First-principles data

With r2SCAN+rVV10, averaged at 300 K, we obtain for triclinic TlBiF8 (P-1) a mean hole effective mass m_h* of 10.05 m0.
With r2SCAN, averaged at 300 K, we obtain for cubic caesium lithium tungstate (F-43m) a mean hole effective mass m_h* of 3.85 m0.
Calculations on rhombohedral TlInF6 (R-3) with r2SCAN, averaged at 300 K yield a mean hole effective mass m_h* of 4.74 m0.
With r2SCAN, averaged at 300 K, we obtain for tetragonal iodine(V) fluoride (I4mm) a mean hole effective mass m_h* of 6.11 m0.
Calculations on trigonal lead metaantimonate (P-31m) with r2SCAN+rVV10, averaged at 300 K yield a mean hole effective mass m_h* of 0.73 m0.
With r2SCAN+rVV10, averaged at 300 K, we obtain for scheelite lithium yttrium fluoride a mean hole effective mass m_h* of 11.44 m0.
Calculations on tetragonal lithium indate (I41/amd) with r2SCAN+rVV10, averaged at 300 K yield a mean hole effective mass m_h* of 1.31 m0.
Calculations on trigonal Cu2TiF6 (P-31m) with r2SCAN+rVV10, averaged at 300 K yield a mean hole effective mass m_h* of 14.93 m0.
With r2SCAN+rVV10, averaged at 300 K, we obtain for trigonal sodium hexachlorotitanate(IV) (P-31m) a mean hole effective mass m_h* of 2.88 m0.
Calculations on rhombohedral Na2TeBr6 (R-3) with r2SCAN, averaged at 300 K yield a mean hole effective mass m_h* of 7.09 m0.
With r2SCAN+rVV10, averaged at 300 K, we obtain for AlAsO4 (Cmmm) a mean hole effective mass m_h* of 1.34 m0.